compound & symmetry & case & functional & remark & core-level S 2p binding-energy shift (relative to the perfect crystal) [eV] \\
\hline
zinc-blende ZnS & F-43m & Na on Zn's site next to interstitial H, charge 0, atom: S with 1 H at 1.35 Å and 3 Zn at 2.40 Å, 1.4 Å from the defect & PBEsol ΔSCF on r²SCAN geometries & such values missed their lab check, which had only other elements & 1.10 \\